Q: What does DFT (r2SCAN) give for hexagonal Ti₃Pb (No. 194)?
A: The net moment is 0.00 μB/atom.

Q: What does r2SCAN+rVV10 give for orthorhombic NiPdTe (No. 62)?
A: The net moment is 0.00 μB/atom.

Task: estimate the HSE06, on the structure from r2SCAN, of the electrons alone, at long wavelengths result for monoclinic BYF (BaY₂F₈) (No. 12).
Answer: birefringence in HSE06 0.025 and refractive index in HSE06 1.540
Measurements on it find a refractive index of 1.51 (monoclinic, at 1000 nm, average over directions).

Task: estimate the r2SCAN+rVV10 result for orthorhombic Hf₂CuSi₄ (No. 63).
Answer: net moment 0.00 μB/atom

Q: What does PBE0 give for hexagonal LuInO₃ (No. 185)?
A: The net moment is 0.00 μB/atom.

Task: estimate the DFT (r2SCAN) result for LiCaNi2Ge2 (Pmn21).
Answer: shear modulus 40 GPa and Young's modulus 104 GPa

Q: What does hybrid DFT (HSE06) give for monoclinic MgZn₂Se₃ (No. 9)?
A: The calculated band gap is 2.79 eV.

Q: What does r2SCAN+rVV10 give for cubic In₅Se₈ (No. 216) (remark: the magnetic order is undecided)?
A: The largest atomic moment is 0.07 μB, the magnetisation is 0.02 T, the size of the spin polarisation at Fermi level is 21 % and the lead of parallel spins over the best other order is 0.0 meV per magnetic atom.

Task: estimate the DFT (r2SCAN) result for YInN2 (Pna21).
Answer: density 5.76 g/cm³ and cohesive energy 4.93 eV/atom

Q: What does perturbation theory (r2SCAN) give for monoclinic zinc diarsenide?
A: The electronic permittivity, as AMSET was given it is 11.4.

Q: What does Boltzmann equation in the hybrid HSE06 give for cubic TiFeCoAl (No. 216) (temperature: 300)?
A: The mean lattice thermal conductivity at 300 K by the Boltzmann equation in HSE06 is 91.32 W/(m K), the lattice thermal conductivity in its worst direction at 300 K by the Boltzmann equation in HSE06 is 91.32 W/(m K), the ratio of the best direction's lattice thermal conductivity to the worst's at 300 K by the Boltzmann equation in HSE06 is 1.00, the mean width of the phonons, as a share of their frequency, at 300 K by the Boltzmann equation in HSE06 is 0.10 % and the share of the lattice thermal conductivity that is tunnelling between modes at 300 K by the Boltzmann equation in HSE06 is 0.00 %.

Task: estimate the a learned potential, harmonic, on a structure that the potential relaxed and DFT didn't result for tetragonal YIr₂Ga₂ (No. 129).
Answer: lowest optical phonon at Γ (negative if imaginary) by a learned potential 31 cm⁻¹, highest phonon at Γ without the LO shift by a learned potential 275 cm⁻¹, lowest phonon among the waves that double the cell (negative if imaginary) by a learned potential 15 cm⁻¹, most imaginary phonon (negative, or 0 if there is none) by a learned potential 0 cm⁻¹, top of the phonon spectrum by a learned potential 282 cm⁻¹ and mean phonon frequency by a learned potential 146 cm⁻¹